## the first transition state in the aqueous cleavage of the Si-O bond of Si(OH)3-OH by NH3, 3 further explicit waters, etchant at 1 mol/L, associative path; at this point: Si-N forms
B3LYP-D4/C-PCM results
angle θ between the incipient bond and the bond to the leaving group (LG): 77 deg